Cd₂ZnTe₂Se (space group Cmc2₁, orthorhombic), Te-site vacancy; HSE06; transition level above valence band (+2/0) 0.90 eV; transition level below conduction band (+2/0) 0.85 eV
indium(III) chloride (space group C2/m, monoclinic); r2SCAN+rVV10; layer thickness between outermost nuclei 2.89 Å; layer spacing in the crystal 5.92 Å; shortest contact between layers 3.66 Å
silver thiophosphate (space group Pmn2₁, orthorhombic), F on the S site, 4b (0.22 0.66 0.57), allowed μi giving the lowest defect E_form; r2SCAN with HSE06 band edges; formation energy with Fermi level at valence band top (charge +1) -0.12 eV; formation energy with Fermi level at valence band top (charge 0) 2.07 eV; formation energy with Fermi level at valence band top (charge -1) 3.04 eV
ScPdZn (space group Cmcm, orthorhombic), (010) face, terminated by half a plane of Zn, with Pd beneath; r²SCAN; outer atoms move out from slab middle (Zn) -0.12 Å